First-principles data

According to DFT-PBEsol, Mg-substituted ZnO in the layered hexagonal phase, kept flat, with Mg at 16.7% cation-site occupancy (epitaxially strained to the (0001) plane of the wurtzite phase at +2% biaxial strain, single Zn40Mg8O48 SQS) (remark: not checked against measurements) has a unit-cell dimension a of 3.301 Å and a c of 4.668 Å.

At the r²SCAN+rVV10 level, wz-Al0.75Sc0.25N alloyed with As at an anion fraction of 4.17% (0 GPa, Al36Sc12N46As2 quasirandom supercell, single configuration) (remark: not checked against measurements) shows a unit-cell dimension a of 3.256 Å and a c of 5.043 Å.

According to DFT-PBEsol, zinc blende Al0.75Sc0.25N with Ti on 12.5% of the cation sites and compensating vacancies on 4.17% of the cation sites (stress-free, one quasi-random Al28Sc12Ti6N48 cell) (remark: not checked against measurements) has a unit-cell dimension a of 4.536 Å.

According to r²SCAN+rVV10, wurtzite-type AlN with gadolinium substituted on 16.7% of the cation sites ((0001) thin film under -3% biaxial strain, one quasirandom Al40Gd8N48 supercell) (remark: not checked against measurements) has a unit-cell dimension a of 3.131 Å and a c of 5.220 Å.

At the DFT-PBEsol level, (Pb, H) co-doped anatase TiO2 (1 Pb_Ti + 2 H_i in 8 f.u.) (most stable configuration found, fully relaxed cell, P2 symmetry, ideal anatase axes with a ≤ b) (remark: not checked against measurements) shows a length of lattice vector a of 3.746 Å, a b lattice parameter of 3.746 Å, a lattice constant c of 10.711 Å, a V per formula unit of 37.57 Å3 and a maximum absolute deviation of the lattice angles α, β, γ from 90° of 1.1 degrees.

At the DFT (LDA) level, halite-type GaN with yttrium replacing 50% of the host cations (0 GPa, Ga24Y24N48 quasirandom supercell, single configuration) (remark: not checked against measurements) shows a unit-cell dimension a of 4.620 Å.

According to DFT-PBEsol, polar o-phase HfO2 (Pca2_1) doped with Sc on 6.25% of cation sites, with 1.56% of the O sites vacant for charge compensation and a further 1.56% vacant uncompensated (0 GPa, Hf30Sc2O62 quasirandom supercell, single configuration) (remark: not checked against measurements) has a unit-cell dimension a of 5.217 Å, a unit-cell parameter b of 5.013 Å and a c of 5.046 Å.

At the DFT-PBEsol level, vacancy-compensated In-doped Pca2₁ ZrO2, In on 12.5% of cation sites and vacancies on 3.12% of O sites (0 GPa, Zr28In4O62 quasirandom supercell, single configuration) (remark: not checked against measurements) shows a unit-cell dimension a of 5.257 Å, a unit-cell parameter b of 5.072 Å and a c of 5.098 Å.

According to DFT-PBEsol, CaZrO3 with the perovskite structure ((110) epitaxial film at a biaxial misfit strain of 0%, P-1 phase, pseudocubic axes chosen so that a ≤ b) (remark: not checked against measurements) has a length of lattice vector a of 3.986 Å, a b lattice parameter of 3.995 Å, a lattice constant c of 3.991 Å, a V per formula unit of 63.54 Å3, an average bond angle at the anions bridging octahedra of 144.9 degrees and a maximum absolute deviation of the lattice angles α, β, γ from 90° of 1.0 degrees.

Experiment gives ZrRh3 (Pm-3m) a = 3.926 Å (Cu3Au type). According to RPBE, L12 ZrRh3 in Pm-3m has a length of lattice vector a of 3.9808 Å.

According to DFT (LDA), wurtzite-type AlN with neodymium substituted on 25% of the cation sites (0 GPa, Al36Nd12N48 quasirandom supercell, single configuration) (remark: not checked against measurements) has a unit-cell dimension a of 3.278 Å and a c of 5.184 Å.

At the DFT (LDA) level, a rock-salt MgO supercell with 1 of its 16 Mg atoms replaced by Be ((111) film at +1% biaxial strain, space group Cm, pseudocubic axes a ≤ b ≤ c) (remark: not checked against measurements) shows a length of lattice vector a of 4.169 Å, a b lattice parameter of 4.170 Å, a lattice constant c of 4.170 Å, a V per formula unit of 18.12 Å3 and a maximum absolute deviation of the lattice angles α, β, γ from 90° of 0.7 degrees.

According to DFT-r2SCAN, a random zinc-blende In0.5Ga0.5P alloy has an a-axis length of 5.678 Å, a Ga-P bond length (average) of 2.386 Å and an In-P bond length (average) of 2.537 Å.

At the DFT-r2SCAN level, Dy-substituted GaN in the layered hexagonal phase, kept flat, with Dy at 25% cation-site occupancy (0 GPa, Ga36Dy12N48 quasirandom supercell, single configuration) (remark: not checked against measurements) shows a unit-cell dimension a of 3.479 Å and a c of 4.829 Å.

According to DFT (LDA), halite-type Ga0.75Sc0.25N with lutetium replacing 12.5% of the host cations (0 GPa, Ga30Sc12Lu6N48 quasirandom supercell, single configuration) (remark: not checked against measurements) has a unit-cell dimension a of 4.328 Å.

According to r²SCAN+rVV10, polar o-Hf0.5Zr0.5O2 with 6.25% of the cations replaced by Ce ((111) thin film under +2% biaxial strain, one quasirandom Hf15Zr15Ce2O64 supercell) (remark: not checked against measurements) has a unit-cell dimension a of 5.315 Å, a unit-cell parameter b of 5.113 Å and a c of 5.126 Å.

At the DFT-r2SCAN level, polar orthorhombic (Pca21) ZrO2 with Y on 6.25% of the cation sites and Ta on 6.25% of the cation sites ((001) film at -2% biaxial strain, one quasi-random Zr28Y2Ta2O64 cell) (remark: not checked against measurements) shows a unit-cell dimension a of 5.184 Å, a unit-cell parameter b of 4.978 Å and a c of 5.173 Å.

In experiments on Sr1 Tl1 (Pm-3m), a = 4.024 Å (CsCl type). At the DFT-PBEsol level, cubic Sr1 Tl1 in Pm-3m, #221 shows a length of lattice vector a of 4.019 Å.

At the DFT-PBEsol level, Mg-Hf co-doped wurtzite GaN with 8.33% Mg and 8.33% Hf on the cation sites ((0001) thin film under +2% biaxial strain, one quasirandom Ga40Mg4Hf4N48 supercell) (remark: not checked against measurements) shows a unit-cell dimension a of 3.298 Å and a c of 5.130 Å.

According to r²SCAN+rVV10, wurtzite-type Al0.75Sc0.25N with gadolinium substituted on 12.5% of the cation sites (0 GPa, Al30Sc12Gd6N48 quasirandom supercell, single configuration) (remark: not checked against measurements) has a unit-cell dimension a of 3.323 Å and a c of 5.058 Å.

According to DFT (LDA), perovskite SrTiO3 with 1 Ti replaced by Hf in a supercell of 4 formula units ((111) film clamped to the lattice of SrRuO3, space group P1, pseudocubic axes a ≤ b ≤ c) (remark: not checked against measurements; for one orientation of the dopants) has a length of lattice vector a of 3.869 Å, a b lattice parameter of 3.882 Å, a lattice constant c of 3.914 Å, a V per formula unit of 58.75 Å3, an average bond angle at the anions bridging octahedra of 165.7 degrees and a maximum absolute deviation of the lattice angles α, β, γ from 90° of 1.0 degrees.

When Ti2SnC (P63/mmc) is measured, a = 3.163, c = 13.679 Å (211 MAX phase). According to DFT-PBEsol, Ti2SnC MAX phase in P63/mmc has a length of lattice vector a of 3.1383 Å and a lattice constant c of 13.6408 Å.

According to DFT-PBEsol, wurtzite-type AlN with gadolinium substituted on 8.33% of the cation sites ((0001) thin film under +1% biaxial strain, one quasirandom Al44Gd4N48 supercell) (remark: not checked against measurements) has a unit-cell dimension a of 3.208 Å and a c of 5.001 Å.

At the DFT (LDA) level, a periodic (001) heterostructure of rutile-structured TiO2 and SnO2 (5 and 1 cation planes in turn, stress-free, space group Cmcm, the ideal rutile cell's axes a ≤ b) (remark: not checked against measurements; the rutile cell can't hold a distortion that may lower it) shows a length of lattice vector a of 4.584 Å, a b lattice parameter of 4.584 Å, a lattice constant c of 2.966 Å and a V per formula unit of 31.16 Å3.